DFT results

Q: What does r2SCAN with semicore states give for InGaZnO₄ (amorphous, low density, 4.75 g/cm³) (pristine) (remark: such values missed their lab check, which had only other elements; a learned potential made the glass)?
A: The ¹¹⁵In ⟨abs(C_Q)⟩ (mean over 8 quenched cells) is 244 MHz, the lowest per-sample mean magnitude of the ¹¹⁵In nuclear quadrupole coupling constant C_Q across 8 quenched samples is 206 MHz, the largest site-averaged ¹¹⁵In C_Q magnitude among 8 quenched models is 293 MHz and the scatter (1σ) of the mean size of the quadrupole coupling C_Q of ¹¹⁵In (over 8 quenched samples) is 26 MHz.